Calculated properties

[r2SCAN] monoclinic LuScTa2O8 (lutetium scandium tantalum oxide) (P2, No. 3), -0.75% biaxial strain parallel to (100): energy relative to the unstrained cell = 1.063 meV/atom, mean in-plane stress, positive in tension = -1.478 GPa
[SevenNet-l3i5 (machine-learned potential)] cubic double perovskite TaAlSr2O6, uniaxial strain ∥ [110]: +2%: energy relative to the unstrained cell = 3.801 meV/atom, uniaxial stress, positive in tension = 4.983 GPa
[r2SCAN+rVV10] monoclinic Hf3SSe3Te2 (Cm, No. 8), uniaxial strain ∥ [010]: -0.75%: energy relative to the unstrained cell = 0.583 meV/atom, uniaxial stress, positive in tension = -0.795 GPa
[PBEsol] In4Al3P5As2 (R3m), +1% uniaxial strain along [11-20]: energy relative to the unstrained cell = 0.689 meV/atom, uniaxial stress, positive in tension = 0.932 GPa